Simulation summary

[r²SCAN+rVV10] trigonal Cl₁₈CsFeLaZr₆ (P-31c, trigonal): average Cs Bader charge = 0.92 e, average La Bader charge = 2.14 e, average Fe Bader charge = -2.23 e, average Zr Bader charge = 1.96 e, average Cl Bader charge = -0.70 e
[DFT (r2SCAN)] cubic AlSe₃Y₄ (Pm-3m, cubic) (remark: metallic, and in good metals electrons carry most of the heat): Pugh's ratio B/G = 1.62, longitudinal wave velocity = 5.05 km/s, v_t = 2.94 km/s, v_m = 3.26 km/s, characteristic Debye temperature Θ = 333 K, minimum lattice thermal conductivity = 0.72 W m-1 K-1